{"compound": "gas-phase dissociative ionization e⁻ + GeMeCl3 → GeCl3⁺ + CH3 + 2 e⁻", "method": "r2SCAN-D4//ωB97X-D3(BJ)", "remark": "not checked against measurements", "thermochemical threshold energy at 0 K [eV]": 11.65}
{"compound": "gas-phase ion-pair formation e⁻ + SiH3(nPr) → SiH3⁻ + nPr⁺ (rearranged) + e⁻", "method": "B2GP-PLYP-D3(BJ)//ωB97X-D3(BJ)", "remark": "not checked against measurements", "thermochemical threshold energy at 0 K [eV]": 9.47}
{"compound": "the gas-phase dissociative electron attachment e⁻ + TiCl(NMe2) → Ti(NMe2)⁻ + Cl", "method": "PBE0-D3(BJ)//ωB97X-D3(BJ)", "remark": "not checked against measurements", "thermochemical threshold energy at 0 K [eV]": 4.51}
{"compound": "P⁻ + SH channel in DEA to P(SH) in the gas phase", "method": "r2SCAN-D4//ωB97X-D3(BJ)", "remark": "not checked against measurements; a ground state's spin is unsure", "thermochemical threshold energy at 0 K [eV]": 2.08}
{"compound": "gas-phase dissociative ionization e⁻ + BCl2(NEtMe) → BCl(NEtMe)⁺ + Cl + 2 e⁻", "method": "ωB97M-V//ωB97X-D3(BJ)", "remark": "not checked against measurements", "thermochemical threshold energy at 0 K [eV]": 11.37}
{"compound": "the gas-phase dissociative ionization e⁻ + SiF(OH)2 → Si(OH)2 + F⁺ + 2 e⁻", "method": "PBE0-D3(BJ)//ωB97X-D3(BJ)", "remark": "not checked against measurements", "thermochemical threshold energy at 0 K [eV]": 22.00}
{"compound": "the gas-phase dissociative ionization e⁻ + TiCl(OMe) → Ti(OMe)⁺ + Cl + 2 e⁻", "method": "PBE0-D3(BJ)//ωB97X-D3(BJ)", "remark": "not checked against measurements", "thermochemical threshold energy at 0 K [eV]": 11.32}
{"compound": "dissociative (e,2e) ionization of gas-phase Ni(OAc) to Ni⁺ and neutral OAc", "method": "r2SCAN-D4//ωB97X-D3(BJ)", "remark": "not checked against measurements", "thermochemical threshold energy at 0 K [eV]": 11.98}
{"compound": "process e⁻ + SiOCl(OH) → SiOCl + OH⁻ (dissociative attachment, gas phase)", "method": "r2SCAN-D4//ωB97X-D3(BJ)", "remark": "not checked against measurements", "thermochemical threshold energy at 0 K [eV]": 3.41}
{"compound": "dissociative ionization of gaseous IrOCl2 into IrCl2 + O⁺ + 2 e⁻ by electron impact", "method": "r2SCAN-D4//ωB97X-D3(BJ)", "remark": "not checked against measurements", "thermochemical threshold energy at 0 K [eV]": 18.34}
{"compound": "process e⁻ + MoF5(NH2) → MoF5 + NH2⁻ (dissociative attachment, gas phase)", "method": "PBE0-D3(BJ)//ωB97X-D3(BJ)", "remark": "not checked against measurements", "thermochemical threshold energy at 0 K [eV]": 1.57}
{"compound": "gas-phase dissociative electron attachment e⁻ + SiH(OMe)3 → SiH(OMe)2 + OCH3⁻", "method": "CCSD(T)//ωB97X-D3(BJ)", "remark": "not checked against measurements", "thermochemical threshold energy at 0 K [eV]": 3.76}
{"compound": "the gas-phase dissociative ionization e⁻ + YMe2(OH) → YMe2 + OH⁺ + 2 e⁻", "method": "PBE0-D3(BJ)//ωB97X-D3(BJ)", "remark": "not checked against measurements", "thermochemical threshold energy at 0 K [eV]": 18.17}
{"compound": "the gas-phase ion-pair formation e⁻ + AlCl2(SH) → AlCl2⁺ + SH⁻ + e⁻", "method": "B2GP-PLYP-D3(BJ)//ωB97X-D3(BJ)", "remark": "not checked against measurements", "thermochemical threshold energy at 0 K [eV]": 9.56}
{"compound": "gas-phase DEA reaction e⁻ + SeH → Se⁻ + H", "method": "CCSD(T)//ωB97X-D3(BJ)", "remark": "not checked against measurements", "thermochemical threshold energy at 0 K [eV]": 1.21}
{"compound": "gas-phase dissociative ionization e⁻ + thiophene → C4H3S⁺ (SMILES [c]1ccsc1) + H + 2 e⁻", "method": "r2SCAN-D4//ωB97X-D3(BJ)", "remark": "not checked against measurements; a ground state's spin is unsure", "thermochemical threshold energy at 0 K [eV]": 13.51}